Mg<sub>5</sub>Rh<sub>2</sub>Pt (space group No. 55), neutral V<sub>Mg</sub> (13-fold site), cell size N<sub>atoms</sub> = 32 | rev-vdW-DF2 | density of states within about 0.4 eV of the Fermi energy 0.372 states/eV per atom
CsLiCdTe<sub>2</sub>(100) surface (space group No. 119), 9.2 Å thick film | N12-SX | valence band maximum below the vacuum level 5.1 eV
ZnTe (space group P6422), Ge substituting for Zn, 1 in 12 | DFT-r2SCAN | theoretical maximum bandgap in the neighbourhood of the Fermi energy 0.850 eV | theoretical HOMO-LUMO gap 0.850 eV [observed: undoped ZnTe (cubic, F-43m): band gap = 2.25 eV (300 K)]
BeZn4S5 (space group R3m) | DFT-PBEsol | Debye temperature from elastic constants 390.5 K
BaAgBi (space group No. 187), As<sub>Bi</sub>, dopant: As, 25% | HISS | density of states within about 0.4 eV of the Fermi energy 0.041 states/eV per atom
Cu2ZrSSeTe (space group C2/m), (001) surface, 14.0 Å film | DFT-r2SCAN | electron affinity χ 4.0 eV
NbWS4 (space group Cm), sheet, 2 layers | r2SCAN+D3(BJ) | theoretical energy band gap 0.0 eV
Ru6ZnSi5 (space group C2/m), neutral Zn-on-Ru antisite (next to 6 Ru, 6 Si and 2 Zn), 24-atom cell, from the pure elements | DFT-r2SCAN | ΔE<sub>f</sub> 2.3 eV
IrSn<sub>4</sub>(100) surface (space group No. 125), 9.5 Å thick film | HSEsol | E<sub>vac</sub> − E<sub>F</sub> 4.4 eV
RbSrCl3 (001) surface (space group No. 62), 15.2 Å film | DFT-HSE06 | theoretical energy band gap 6.0 eV
CuGe<sub>2</sub>As<sub>3</sub>(010) surface (space group No. 9), 17.8 Å thick film | DFT-HSE06 | theoretical energy band gap 0.0 eV
Rh<sub>2</sub>Al<sub>5</sub> (space group No. 194), Ga<sub>Al</sub> (next to 6 Al and 6 Rh), 1 out of 20 | DFT-r2SCAN | energy of substitution 0.6 eV